Calculated properties

| Compound | Symmetry | System | Functional | Remark | Result |
|---|---|---|---|---|---|
| oxygen vacancy in amorphous Ga–Zn–O (Ga:Zn = 1:1) | - | realization no. 2 of the 162-atom cell, electron chemical potential at the CBM, atomic reference ½O<sub>2</sub> | HSE06 (relaxed in HSE06) | a learned potential made the glass; not checked against measurements; corrected for the glass's own relaxation | E<sub>f</sub> + E<sub>m</sub> (lowest formation energy, long-range migration barrier), q = +2 4.53 eV |
| wurtzite ZnO | P6<sub>3</sub>mc | complex of the H interstitial and a Cu atom occupying a Zn lattice site, Cs geometry, charge q = 0 | DFT-r2SCAN | - | hydrogen–oxygen bond distance in the defect center 0.986 Å; H···O distance from the defect H atom to the nearest acceptor it points toward 2.455 Å; total spin moment m<sub>spin</sub> 0 μB |